gaseous CdBr2, name: cadmium dibromide / binary-encounter-Bethe (BEB) theory on Hartree-Fock orbitals with an ωB97M-V threshold (remark: not checked against measurements) / total electron impact ionisation cross-section at 100 eV 11.3 Å² / total electron impact ionisation cross-section at 200 eV 8.79 Å² / total electron impact ionisation cross-section at 500 eV 5.16 Å² / total electron impact ionisation cross-section at 1000 eV 3.14 Å²
gaseous SiF3, name: silicon trifluoride / binary-encounter-Bethe (BEB) theory on Hartree-Fock orbitals with an ωB97M-V threshold (remark: not checked against measurements; may be wrong, to judge by measurements) / total electron impact ionisation cross-section at 100 eV 5.00 Å² / total electron impact ionisation cross-section at 200 eV 4.61 Å² / total electron impact ionisation cross-section at 500 eV 3.05 Å² / total electron impact ionisation cross-section at 1000 eV 1.95 Å²
gaseous SiHMe2Cl, name: chlorodimethylsilane / binary-encounter-Bethe (BEB) theory on Hartree-Fock orbitals with an ωB97M-V threshold (remark: not checked against measurements) / total electron impact ionisation cross-section at 100 eV 11.9 Å² / total electron impact ionisation cross-section at 200 eV 9.21 Å² / total electron impact ionisation cross-section at 500 eV 5.27 Å² / total electron impact ionisation cross-section at 1000 eV 3.16 Å²
gaseous WF6(PMe3), name: hexafluoro(trimethylphosphine)tungsten / binary-encounter-Bethe (BEB) theory on Hartree-Fock orbitals with an ωB97M-V threshold (remark: not checked against measurements; Hartree-Fock's electronic state may differ from DFT's) / total electron impact ionisation cross-section at 100 eV 19.1 Å² / total electron impact ionisation cross-section at 200 eV 16.9 Å² / total electron impact ionisation cross-section at 500 eV 10.8 Å² / total electron impact ionisation cross-section at 1000 eV 6.76 Å²
gaseous MnCl3, name: manganese trichloride / binary-encounter-Bethe (BEB) theory on Hartree-Fock orbitals with an ωB97M-V threshold (remark: not checked against measurements; its ionization threshold is unsure; Hartree-Fock's electronic state may differ from DFT's) / total electron impact ionisation cross-section at 100 eV 11.3 Å² / total electron impact ionisation cross-section at 200 eV 9.03 Å² / total electron impact ionisation cross-section at 500 eV 5.38 Å² / total electron impact ionisation cross-section at 1000 eV 3.29 Å²
gaseous CH2CN, name: cyanomethyl radical / binary-encounter-Bethe (BEB) theory on Hartree-Fock orbitals with an ωB97M-V threshold (remark: not checked against measurements) / total electron impact ionisation cross-section at 100 eV 5.33 Å² / total electron impact ionisation cross-section at 200 eV 4.36 Å² / total electron impact ionisation cross-section at 500 eV 2.61 Å² / total electron impact ionisation cross-section at 1000 eV 1.60 Å²
gaseous SnF4(py), name: tetrafluoro(pyridine)tin / binary-encounter-Bethe (BEB) theory on Hartree-Fock orbitals with an ωB97M-V threshold (remark: not checked against measurements) / total electron impact ionisation cross-section at 100 eV 16.5 Å² / total electron impact ionisation cross-section at 200 eV 14.4 Å² / total electron impact ionisation cross-section at 500 eV 9.07 Å² / total electron impact ionisation cross-section at 1000 eV 5.67 Å²
gaseous WO2Cl2, name: dichlorodioxotungsten / binary-encounter-Bethe (BEB) theory on Hartree-Fock orbitals with an ωB97M-V threshold (remark: not checked against measurements; Hartree-Fock's electronic state may differ from DFT's) / total electron impact ionisation cross-section at 100 eV 11.6 Å² / total electron impact ionisation cross-section at 200 eV 9.58 Å² / total electron impact ionisation cross-section at 500 eV 5.82 Å² / total electron impact ionisation cross-section at 1000 eV 3.58 Å²
gaseous CF3CH=CHCF3, name: (E)-1,1,1,4,4,4-hexafluoro-2-butene / binary-encounter-Bethe (BEB) theory on Hartree-Fock orbitals with an ωB97M-V threshold (remark: not checked against measurements) / total electron impact ionisation cross-section at 100 eV 11.4 Å² / total electron impact ionisation cross-section at 200 eV 10.6 Å² / total electron impact ionisation cross-section at 500 eV 7.04 Å² / total electron impact ionisation cross-section at 1000 eV 4.50 Å²
gaseous GeH2Me2, name: dimethylgermane / binary-encounter-Bethe (BEB) theory on Hartree-Fock orbitals with an ωB97M-V threshold (remark: not checked against measurements) / total electron impact ionisation cross-section at 100 eV 9.60 Å² / total electron impact ionisation cross-section at 200 eV 7.35 Å² / total electron impact ionisation cross-section at 500 eV 4.19 Å² / total electron impact ionisation cross-section at 1000 eV 2.51 Å²
gaseous CFCl, name: chlorofluoromethylene / binary-encounter-Bethe (BEB) theory on Hartree-Fock orbitals with an ωB97M-V threshold (remark: not checked against measurements) / total electron impact ionisation cross-section at 100 eV 5.47 Å² / total electron impact ionisation cross-section at 200 eV 4.56 Å² / total electron impact ionisation cross-section at 500 eV 2.78 Å² / total electron impact ionisation cross-section at 1000 eV 1.72 Å²
gaseous BHCl2, name: dichloroborane / binary-encounter-Bethe (BEB) theory on Hartree-Fock orbitals with an ωB97M-V threshold (remark: not checked against measurements) / total electron impact ionisation cross-section at 100 eV 7.90 Å² / total electron impact ionisation cross-section at 200 eV 6.12 Å² / total electron impact ionisation cross-section at 500 eV 3.51 Å² / total electron impact ionisation cross-section at 1000 eV 2.11 Å²
gaseous Co(O)H, name: hydridooxocobalt / binary-encounter-Bethe (BEB) theory on Hartree-Fock orbitals with an ωB97M-V threshold (remark: not checked against measurements; Hartree-Fock's electronic state may differ from DFT's) / total electron impact ionisation cross-section at 100 eV 4.64 Å² / total electron impact ionisation cross-section at 200 eV 4.12 Å² / total electron impact ionisation cross-section at 500 eV 2.74 Å² / total electron impact ionisation cross-section at 1000 eV 1.77 Å²
gaseous TeOF2, name: difluorooxotellurium / binary-encounter-Bethe (BEB) theory on Hartree-Fock orbitals with an ωB97M-V threshold (remark: not checked against measurements) / total electron impact ionisation cross-section at 100 eV 6.69 Å² / total electron impact ionisation cross-section at 200 eV 5.89 Å² / total electron impact ionisation cross-section at 500 eV 3.76 Å² / total electron impact ionisation cross-section at 1000 eV 2.36 Å²
gaseous Li(O2CH), name: (formato)lithium / binary-encounter-Bethe (BEB) theory on Hartree-Fock orbitals with an ωB97M-V threshold (remark: not checked against measurements) / total electron impact ionisation cross-section at 100 eV 6.13 Å² / total electron impact ionisation cross-section at 200 eV 5.21 Å² / total electron impact ionisation cross-section at 500 eV 3.23 Å² / total electron impact ionisation cross-section at 1000 eV 2.01 Å²
gaseous TaO2Cl, name: chlorodioxotantalum / binary-encounter-Bethe (BEB) theory on Hartree-Fock orbitals with an ωB97M-V threshold (remark: not checked against measurements; Hartree-Fock's electronic state may differ from DFT's) / total electron impact ionisation cross-section at 100 eV 9.49 Å² / total electron impact ionisation cross-section at 200 eV 7.91 Å² / total electron impact ionisation cross-section at 500 eV 4.83 Å² / total electron impact ionisation cross-section at 1000 eV 2.97 Å²